Computed values

## HfSiC2 [P3m1, trigonal]
r2SCAN results
orientationally averaged effective hole mass (harmonic average): 0.607 m0